Computed values

| Formula | System | Theory | Bond distance R(O–H) [Å] | Bond distance R(O–Si) [Å] | Oxygen–strontium bond distance to the adsorbate [Å] |
|---|---|---|---|---|---|
| (101)-oriented α-cristobalite SiO$_{2}$ with a single-silanol surface concentration of 4.9 × 10¹⁴ cm⁻² | surface O atom (bonded to H and Si, and to Sr of the adsorbate; 0.4 Å below the adsorbate-free surface's top heavy atom) beside intact adsorbed SrCp2, coverage 0.61 per nm² | r2SCAN+rVV10 | 0.98 | 1.62 | 2.89 |